Compound	System	Method	Remark	Nuclear quadrupole interaction constant C_Q(¹¹⁵In) [MHz]
amorphous mixed oxide of indium, gallium and zinc in the atomic proportions 1:3:6	In atom (bonded to 6 O at 2.08 to 2.28 Å), undefected host, quenched structure no. 2	LAK on r²SCAN geometries	such values missed their lab check, which had only other elements; a learned potential made the glass	114